Calculated properties

crystal	symmetry	system	functional	result	experiment
triclinic ordered Mg0.5Zn0.5TiO3	#2	-	DFT (r2SCAN)	density 4.55 g/cm³; energy above competing phases 3 meV/atom; cohesive energy 5.91 eV/atom	-
NaInS2	R-3m	start: r²SCAN	GW (G0W0@r²SCAN)	computed band gap 3.3 eV	band gap = 2.3 eV
monoclinic Bi3SbI4	#8	-	r²SCAN+rVV10	computed band gap 1.0 eV	-
rhombohedral Eu7O7Br4	#160	-	DFT-PBE	formation energy -2.7 eV per atom	-
hexagonal RuRh	#187	-	DFT-PBE	net magnetic moment 0.0 μB per atom	-
cubic Hf6PdSb	#225	-	DFT (r2SCAN)	net magnetic moment 0.0 μB per atom	-
rhombohedral PbSnTe2	#166	-	rev-vdW-DF2	computed band gap 0.4 eV	-
tetragonal MnInAs	#129	-	DFT (r2SCAN)	volume 24 Å³ per atom	-
tetragonal KCoO2	#129	-	r²SCAN+U	largest atomic moment 2.68 μB; magnetisation 0.00 T; lead of parallel spins over the best other order -125 meV per magnetic atom	-
cubic TaMnCoAl	#216	-	DFT (r2SCAN)	shear modulus 145.7 GPa; Young's modulus 360 GPa	-
IrAsTe	Pmn21	-	hybrid DFT (HSE06)	computed least direct gap 1.88 eV	-
orthorhombic Ba3CdN	#63	-	DFT (r2SCAN)	formation energy -0.4 eV per atom	-